DFT results

We ran LAK on r2SCAN geometries on a Zn atom (bonded to 4 O at 1.86 to 2.12 Å) in reduced-density amorphous InGaZnO4 (ρ = 5.24 g cm⁻³) (non-defective cell, melt-quench realization 3) (remark: such values missed their lab check; a learned potential made the glass) and found that its quadrupole coupling C_Q of ⁶⁷Zn is 26.3 MHz.